| compound | space group | case | theory | remark | result | measured |
|---|---|---|---|---|---|---|
| Cd4PbSTe4 | R3m | - | PET-OMAD-S (machine-learned potential) | without LO-TO splitting | maximum zone-center phonon frequency (no LO-TO splitting) 255 cm⁻¹ | - |
| NaLiBaSnO4 | I-4 | - | r²SCAN+D3(BJ) | - | ε(0) 9.6 | - |
| Ba₃As₂ | No. 164 | - | B3PW91 | doubtful | calculated minimum direct energy gap 1.305 eV | - |
| ordered Ta₀.₅Nb₀.₅Pd | No. 99 | same cell size and shape as TaVPd₂ | GGA-PBEsol | - | N(E) within ~0.2 eV of E_F 0.655 states/eV per atom; average electron speed at the Fermi level 4.112 10⁵ m/s | - |
| TaRh2B4 | Immm | +1.5% uniaxial strain along [001] | r2SCAN meta-GGA | - | N(E) within ~0.2 eV of E_F 0.210 states/eV per atom; strain energy 2.889 meV per atom; tension-positive uniaxial stress 6.497 GPa | - |
| Ba₂ZnH₆ | No. 164 | (0001) plane strained biaxially by -1.2% | HSE06 hybrid DFT | - | calculated energy band gap 2.55 eV | - |
| Co₂N | No. 58 | (001) plane strained biaxially by +2.4% | rev-vdW-DF2 | - | calculated energy band gap 0.00 eV | - |
| Cs₂SF₄Cl₂ | No. 87 | - | GGA-PBEsol | without LO-TO splitting | maximum zone-center phonon frequency (no LO-TO splitting) 485 cm⁻¹ | - |
| Al₂NP | No. 26 | - | mTASK | - | average electron effective mass 0.27 m₀ | - |
| Na₂CuAsS₄ | No. 121 | - | HSE06 hybrid DFT | - | calculated density 2.804 g/cm3; nearest-neighbor distance averaged over all atoms 2.341 Å; a-axis lattice constant 5.387 Å; lattice parameter c 12.76 Å; Na-site bond length averaged over the 4 nearest neighbours 2.713 Å | - |
| Mg₃RhAg₂ | No. 123 | - | vdW-DF | - | N(E) within ~0.2 eV of E_F 0.323 states/eV per atom | - |
| ZrPbO₄ | No. 65 | same cell size and shape as ZrSnO₄ | r2SCAN meta-GGA | - | nearest-neighbor distance averaged over all atoms 2.067 Å; Pb-site bond length averaged over the 6 nearest neighbours 2.118 Å | - |
| CsLiSO₄ | No. 216 | - | MACE-MPA-0 (machine-learned potential) | - | formation energy from the elements -2.04 eV/atom | - |
| Zr₆C₂N | No. 162 | - | HSE06 hybrid DFT | - | formation energy from the elements -0.92 eV/atom | - |
| Pb₃SnSe₃Te | No. 160 | - | HSE06 hybrid DFT | - | V/N 30.1 Å³/atom | - |
| BaTaO₃ | No. 221 | - | HSE06 hybrid DFT | - | V/N 13.6 Å³/atom | - |
| Ag₁₀InSn | No. 12 | (001) plane strained biaxially by -3% | HSE06 hybrid DFT | - | V/N 18.3 Å³/atom | - |
| PbSn₄SeTe₄ | No. 139 | - | GGA-PBEsol | - | lowest Γ-point phonon frequency excluding acoustic modes (imaginary reported as negative) 14.19 cm⁻¹ | - |
| RbGaH₄ | No. 216 | (111) plane strained biaxially by +0.5% | r2SCAN meta-GGA | - | calculated minimum direct energy gap 5.359 eV | - |
| CoCuNi₂ | No. 10 | - | r2SCAN meta-GGA | - | N(E) within ~0.4 eV of E_F 0.987 states/eV per atom; spin polarization near E_F -68.39 %; G_H 82.22 GPa; Hill Young's modulus E_H 217.1 GPa; maximum zone-centre phonon frequency ω_max of the modelled cell 298.0 cm⁻¹; largest single-site spin moment (m_max) 1.984 μB | - |
| Sr4GeS5 | I4 | - | GGA-PBEsol | - | bulk modulus K 51 GPa | - |
| Sc₅SbBi₄ | No. 71 | - | optB86b-vdW | - | N(E) within ~0.2 eV of E_F 0.198 states/eV per atom | - |
| AgZn₂AlS₄ | No. 121 | - | r²SCAN+D4 | - | V/N 20.1 Å³/atom | - |
| AgBSe2 | I-42d | - | r2SCAN meta-GGA | - | calculated density 6.009 g/cm3; nearest-neighbor distance averaged over all atoms 2.230 Å; a-axis lattice constant 5.788 Å; lattice parameter c 9.128 Å; B-site bond length averaged over the 4 nearest neighbours 2.088 Å | - |
| γ-TiAl | P4/mmm | +3.6% shear strain between [001] and [110] | r2SCAN meta-GGA | - | N(E) within ~0.2 eV of E_F 0.809 states/eV per atom; average electron speed at the Fermi level 4.039 10⁵ m/s; strain energy 8.139 meV per atom; shear stress 4.499 GPa | - |
| TiNH | No. 216 | - | PET-OMat-S (machine-learned potential) | - | V/N 8.5 Å³/atom | - |
| RbCd₄P₂Sb | No. 166 | - | r²SCAN+rVV10 | - | formation energy from the elements -0.26 eV/atom | - |
| AuBiO2 | C2/m | - | MACE-MPA-0 (machine-learned potential) | - | lowest Γ-point phonon frequency excluding acoustic modes (imaginary reported as negative) 41.74 cm⁻¹ | - |
| Mg2ZnAs2 | P3m1 | - | vdW-DF-cx | - | V/N 20.3 Å³/atom | - |
| CaF2-type CoSi₂ | - | (111) plane strained biaxially by +1% | r²SCAN+rVV10 | - | N(E) within ~0.2 eV of E_F 0.327 states/eV per atom; average electron speed at the Fermi level 7.752 10⁵ m/s; orientationally averaged unscreened plasma frequency 6.513 eV; Drude plasma frequency for light polarized in the basal plane 6.496 eV; unscreened plasma frequency along c 6.547 eV; directionally averaged resistivity–mean free path product 9.374 10⁻¹⁶ Ω m² | unstrained CoSi2 (Fm-3m): plasma energy 5.8 eV (optical) |
| HfNb2N | P4/nmm | +1% biaxial strain in the (001) plane | DFT-LDA | doubtful: the average over energy may be far from the value at the Fermi level itself, and can even change the other way | N(E) within ~0.2 eV of E_F 0.754 states/eV per atom | - |
| AlB3N3As | R3m | - | GFN1-xTB (tight binding) | - | calculated minimum direct energy gap 0.634 eV | - |